First-principles data

Ni4La2GeP3 (space group P4mm) | PBEsol+DMFT at 600 K with a fixed double counting, paramagnetic | DMFT-calculated electronic gap of the paramagnet 0.0 eV | DMFT mass enhancement 1.20 | Sommerfeld constant per formula unit calculated within DMFT 11.6 mJ/(mol K²) | instantaneous local moment from dynamical mean-field theory 0.991 μB | DMFT local moment m_loc on long timescales 0.05 μB
Co2FeAl (space group Fm-3m) | r2SCAN+DMFT at 600 K with a fixed double counting, paramagnetic | DMFT-calculated electronic gap of the paramagnet 0.0 eV | maximum DMFT instantaneous local moment √⟨m_z²⟩ 2.77 μB | largest persistent on-site moment along one axis in the paramagnetic DMFT solution 2.55 μB
Co6Fe5Si (space group Immm), u: 5.6, j: 0.5, double counting: fixed, bands: pbesol, kelvin: 600 | PBEsol+DMFT at 600 K with U = 5.6 eV, J = 0.5 eV and a fixed double counting, paramagnetic | DMFT-calculated electronic gap of the paramagnet 0.0 eV | largest persistent on-site moment along one axis in the paramagnetic DMFT solution 1.68 μB | maximum DMFT instantaneous local moment √⟨m_z²⟩ 2.21 μB
Ti8C5 (space group R-3m) | PBEsol+DMFT at 600 K with a fixed double counting, paramagnetic | DMFT-calculated electronic gap of the paramagnet 0.0 eV | DMFT mass enhancement 1.14 | Sommerfeld constant per formula unit calculated within DMFT 6.9 mJ/(mol K²) | maximum DMFT instantaneous local moment √⟨m_z²⟩ 1.56 μB | largest persistent on-site moment along one axis in the paramagnetic DMFT solution 0.10 μB